First-principles data

According to TASK, an O vacancy near the interface of monoclinic HfO₂ with its (001) face on amorphous SiO₂ (0.2 Å into the monoclinic HfO2 from interface 1, at a site bonded to 2 Hf + 1 Si) (remark: one site in one model; the same calculation in HSE06 missed its lab check) has an E(0/-1) − Ev, m-HfO₂ of 4.92 eV.